Calculations on a substitutional gallium impurity at the niobium site (Ga_{Nb}) in scheelite lanthanum niobate (1 out of 8) with DFT (r2SCAN) yield a cell length a of 5.398 angstrom, a length of lattice vector c of 11.66 angstrom, a mean dopant–neighbour distance over the 4 closest atoms of 1.861 angstrom and a volumetric strain based on volume per atom of 0.030 %. With DFT (r2SCAN), we obtain for tetragonal HgCu2O4 (space group I41/amd) a cell length a of 5.452 angstrom and a length of lattice vector c of 11.73 angstrom. With DFT (r2SCAN), we obtain for a substitutional arsenic impurity at the antimony site (As_{Sb}) (site 2 of 6) in orthorhombic Ga5In3Sb8 (space group Pmm2) (1 out of 16) a cell length a of 4.450 angstrom, a b-axis length of 8.914 angstrom, a length of lattice vector c of 12.41 angstrom, a mean dopant–neighbour distance over the 4 closest atoms of 2.584 angstrom and a volumetric strain based on volume per atom of -1.412 %. When Sb4Te3 (R-3m) is measured, a = 4.26, c = 41.55 Å (laitakarite type). With DFT (r2SCAN), we obtain for Sb4Te3 (space group R-3m) a cell length a of 4.319 angstrom and a length of lattice vector c of 43.15 angstrom. Calculations on a substitutional iridium impurity at the cobalt site (Ir_{Co}) (next to 5 Co, 8 Fe and 1 Ni) in orthorhombic NiPtCo4Fe6 (space group Amm2) (1 out of 12) with DFT (PBEsol) yield a cell length a of 2.691 angstrom, a b-axis length of 6.399 angstrom, a length of lattice vector c of 16.08 angstrom, a mean dopant–neighbour distance over the 14 closest atoms of 2.657 angstrom and a volumetric strain based on volume per atom of 1.224 %. Calculations on Bi substituting for Ge in SrCu2GeSe4 (space group Ama2) (1 in 4) with DFT (r2SCAN) yield a cell length a of 10.88 angstrom, a b-axis length of 10.78 angstrom, a length of lattice vector c of 6.675 angstrom, a mean dopant–neighbour distance over the 4 closest atoms of 2.737 angstrom and a volumetric strain based on volume per atom of 2.352 %. With DFT (r2SCAN), we obtain for Sb substituting for Bi in Sc4BiSe2 (space group P21/m) (1 in 4) a cell length a of 3.924 angstrom, a b-axis length of 12.83 angstrom, a length of lattice vector c of 6.601 angstrom, a mean dopant–neighbour distance over the 6 closest atoms of 2.969 angstrom and a volumetric strain based on volume per atom of -0.299 %. With DFT (PBEsol), we obtain for C substituting for B in MnB (space group Cmcm) (8.33% C) a cell length a of 2.925 angstrom, a b-axis length of 7.489 angstrom, a length of lattice vector c of 2.922 angstrom, a mean dopant–neighbour distance over the 2 closest atoms of 1.759 angstrom and a volumetric strain based on volume per atom of -0.638 %.